{"compound": "zinc-blende SiGe", "space_group": "F-43m", "system": "palladium on the silicon site (Pd_Si), an ordered alloy, charge +1, spin 1/2, about C3v symmetry, nucleus: Pd with 4 Ge at 2.43 to 2.45 Å, part of the defect, 2.43 Å from the atom with the most spin", "method": "PBEsol on HSE06 geometries", "remark": "transition-metal guests' couplings missed their lab check; sensitive to the k-mesh; rough, as it's sensitive to the k-mesh; the orbital term is left out, and may be large", "A_iso(¹⁰⁵Pd) [MHz]": -2.73, "Pd-105 anisotropic hf coupling b (A_parallel = a_iso + 2b) [MHz]": -17.0}
{"compound": "a 6-atom Pd cluster on W(110), with half a layer of O in threefold hollows (2×1)", "system": "lowest form found, unreacted with the surface", "method": "r²SCAN+rVV10", "remark": "this method missed its lab check; a larger cell may hold a lower, longer shape; this method wrongly makes the bulk metal magnetic; the flat form isn't level", "formation energy per atom with respect to bulk metal [eV]": 0.43}
{"compound": "reaction Ni(CH2CHCH2)Cp(g) + 2 SiH3CH3(g) → NiSi2(s) + CpH(g) + 3/2 C2H2(g) + 7/2 H2(g) + 2 CH3(g)", "method": "CCSD(T) with measured sublimation enthalpies and rev-vdW-DF2's formation energy of the solid", "enthalpy change of the reaction at 298 K [eV]": 5.44}
{"compound": "surface reaction N2O_ads → NO_ads + N_ads on Ru(0001) with 4.9 × 10¹⁴ cm⁻² of preadsorbed C2H5", "system": "in-plane cell area 1.02 nm²", "method": "harmonic transition-state theory on RPBE//rev-vdW-DF2", "remark": "the layer has a lower arrangement that the search missed; the layer rearranges into a higher form than its reference, and a lower one may exist; the search may have missed a lower arrangement of the layer; any barrier to entering the layer is left out", "log10(s_r) at 300 °C, with s_r the reactive sticking coefficient without blocking by the layer": -6.2}